DFT results

* Ti₆C₂N (P4₂/mnm, No. 136), (001) face, thickness t = 9.2 Å: MS-PBEl work function 3.03 eV
* Sr₃La₃ScSe₈ (R3̄m, No. 166), V_Sr× center, 30-atom supercell, referenced to the pure elements: PBEsol formation energy 2.58 eV
* Ni₃CN (Cmcm, No. 63): PBEsol calculated band gap 0.00 eV
* BaCuMnSe₃ (Cmcm, No. 63), (110) face, thickness t = 7.6 Å: optB88-vdW (remark: doubtful: it includes the strain energy of another functional's geometry) surface energy 0.57 J/m²
* Ag₅In (R3m, No. 160), Hg_In center, substitution level 1/4: r²SCAN (remark: doubtful) density of states within about 0.4 eV of the Fermi level 0.266 states/eV per atom
* In₂AlPAs₂ (P3̄m1, No. 164), Pᵢ× center, 24-atom supercell: PBEsol density of states within about 0.4 eV of the Fermi level 0.296 states/eV per atom
* Zr₂TaNb₂VN₂ (I4mm, No. 107): MS-PBEl (remark: doubtful: it includes the strain energy of another functional's geometry) formation energy -0.81 eV per atom
* Zr4Co7Ge6 (Im-3m): HSE06 density of states within about 0.4 eV of the Fermi level 0.445 states/eV per atom